Calculated properties

orthorhombic HfN2Ti in #59, with the lattice vectors of HfZrN2
functional: GGA-PBE
remark: doubtful
DOS at EF: 0.419 states/eV per atom

orthorhombic Ge2NbTi in #38, (100)-plane biaxial strain: -0.75%
functional: GGA-PBE
DOS at EF: 0.439 states/eV per atom
average electron speed at the Fermi level: 5.790 10⁵ m/s
strain energy Es: 1.502 meV atom⁻¹
average of the two in-plane principal stresses (tension taken as positive): -1.664 GPa

GaAs in P63/mmc
functional: r²SCAN
DOS at EF: 0.367 states/eV per atom
average electron speed at the Fermi level: 8.395 10⁵ m/s
energy relative to zinc blende: 454.9 meV atom⁻¹

tetragonal Co2Fe2Ni in #107
functional: GGA-PBE
DOS at EF: 0.842 states/eV per atom
spin polarization near EF: -49.48 %
maximum site-projected spin moment: 2.565 Bohr magnetons

tetragonal LaPt4Sn4Y in #99
functional: GGA-PBE
DOS at EF: 0.601 states/eV per atom

trigonal Ir2Pb2Tl in #164, +2.4% [0001] uniaxial strain
functional: GGA-PBE
DOS at EF: 0.359 states/eV per atom

Ni6BPb2 in P-62m
functional: GGA-PBE
DOS at EF: 0.545 states/eV per atom

cubic SnTi3 in #221
functional: GGA-PBEsol
DOS at EF: 1.224 states/eV per atom
average electron speed at the Fermi level: 2.036 10⁵ m/s